Simulation summary

Rb3RhF6 (Fm-3m, #225), temperature: 300
functional: PET-OMAD, anharmonic (SCPH), on a structure that the potential relaxed and DFT didn't
dynamical stabilization temperature (SCPH, machine-learned potential): 1030 K